First-principles data

r2SCAN meta-GGA predicts that Cs2Ge4O9 (P63/m) has a hole effective mass in the ab plane of 8.0 m₀ and an effective hole mass along the crystallographic c axis of 1.7 m₀.

r2SCAN meta-GGA gives K3NaPu2O6 (C2/m) a hole effective mass along b of 1.0 m₀, a hole effective mass at 4° from the a axis of 5.0 m₀ and a m_h at 4° to the (001) plane normal of 41 m₀.

r²SCAN+rVV10 predicts that C₁₄H₁₃NO₄S (#4) has a hole effective mass along b of 1.1 m₀.

r2SCAN meta-GGA gives the scandium osmium oxide Sc₆OsO₁₂ (#148) a hole effective mass in the ab plane of 33 m₀ and an effective hole mass along the crystallographic c axis of 34 m₀.

r²SCAN+rVV10 gives the rubidium niobium sulfide Rb₃Nb₂S₁₁ (#14) a hole effective mass along b of 4.1 m₀ and a m_h* (3° from c) of 9.5 m₀.

r²SCAN+rVV10 gives La2OCl3 (C2/m) a m_h* (14° from c) of 15 m₀, a m* of holes at 14° from the normal to (100) of 32 m₀ and a hole effective mass along b of 38 m₀.

r2SCAN meta-GGA gives the potassium mercury cadmium fluoride K₂HgCdF₆ (#14) an effective mass of holes along c* of 1.1 m₀, a hole effective mass along b of 1.4 m₀ and a hole effective mass along [100] of 1.5 m₀.

r²SCAN+rVV10 predicts that the cesium thallium iodide Cs₂TlI₅ (#107) has a hole effective mass in the ab plane of 0.85 m₀ and an effective hole mass along the crystallographic c axis of 6.5 m₀.